Task: estimate the DFT-r2SCAN result for monoclinic Bi₂In₃O₈ (C2/m).
Answer: closest In–O contact distance 2.14 Å and closest Bi–O contact distance 2.17 Å

Q: What does DFT-r2SCAN give for rhombohedral Ca₃Ni₈Ga (R3m)?
A: The average net Bader charge per Ca atom is 1.25 e, the average net Bader charge per Ni atom is -0.48 e and the average net Bader charge per Ga atom is 0.11 e.

Q: What does DFT-r2SCAN give for tetragonal Pt₄Si (I4/m)?
A: The Pt 5d electron count per atom (filled states) is 9.0, the occupied Pt 5d band centre relative to EF is -3.45 eV, the Si 3p electron count per atom (filled states) is 2.7 and the occupied Si 3p band centre relative to EF is -5.93 eV.

Q: What does DFT-r2SCAN give for orthorhombic Co₂Ni₃Pt₃ (Immm)?
A: The orbital-resolved DOS at EF for Co 3d (eV⁻¹ per Co atom) is 0.98, the orbital-resolved DOS at EF for Ni 3d (eV⁻¹ per Ni atom) is 0.98 and the orbital-resolved DOS at EF for Pt 5d (eV⁻¹ per Pt atom) is 0.44.